First-principles data

Calculations on Ti5Cu6Al in Immm (-0.8% equibiaxial strain in (010)) with r2SCAN yield a mean density of states in a window of roughly ±0.4 eV centred on EF of 0.663 states/eV per atom, a spin polarization ratio near the Fermi energy of 17.66 %, a maximum spin magnetic moment on a single atom of 0.965 μB, a strain energy per atom of 0.771 meV per atom and an average of the two in-plane principal stresses (tension taken as positive) of -1.126 GPa.